Calculated properties

Be6Ir7U4 [Im-3m] by r2SCAN => largest atomic moment 1.43 μB, magnetisation 0.00 T, size of the spin polarisation at Fermi level 0.0 %, lead of parallel spins over the best other order -6 meV per magnetic atom